First-principles data

SevenNet-l3i5 (machine-learned potential) run on GeCSi6 (Cm, no. 8) finished: energy relative to the composition-weighted average of GeSi3 and CSi3 in their Cm forms = 116.8 meV/atom